1. bond scission of adsorbed SiH$_{3}$SiH$_{2}$SiH$_{2}$ that gives SiH$_{2}$SiH$_{2}$* and SiH$_{3}$* on Si-terminated MoSi$_{2}$(112) with the tetragonal crystal structure: optB88-vdW//rev-vdW-DF2 (remark: the same calculation in rev-vdW-DF2 missed its lab check) forward activation barrier from the adsorbed reactant 0.89 eV
2. the reaction Co(CH2CHCH)* → Co* + CH2CHCH* on Co/Si-terminated CoSi(100): optB88-vdW//rev-vdW-DF2 (remark: the same calculation in rev-vdW-DF2 missed its lab check) forward activation barrier from the adsorbed reactant 1.40 eV